Calculated properties

| compound | symmetry | theory | result |
|---|---|---|---|
| Mo1 O6 W1 | P4/n, tetragonal | PET-MAD-S 1.6 (machine-learned potential) | lowest zone-center optical phonon frequency (negative if imaginary) -142.0 cm-1 |
| Cd1 Co1 Ni1 Pb1 | F-43m, cubic | r²SCAN | lowest zone-center optical phonon frequency (negative if imaginary) 115.2 cm-1 |
| Mg1 Sc2 Se4 | R-3m, rhombohedral | rVV10 | lowest zone-center optical phonon frequency (negative if imaginary) 24.58 cm-1 |
| Ca2 K1 O5 Ta1 | Immm, orthorhombic | GGA-PBEsol | lowest zone-center optical phonon frequency (negative if imaginary) 90.98 cm-1; average electronic part of the relative permittivity 4.017; directionally averaged long-wavelength refractive index 2.004 |